Calculated properties

According to r2SCAN, Ge-site As in monoclinic GeSi5 (Pm) (sublattice concentration 1/8) has a calculated largest gap near E_F of 0.538 eV and a calculated electronic gap between occupied and empty levels of 0.000 eV.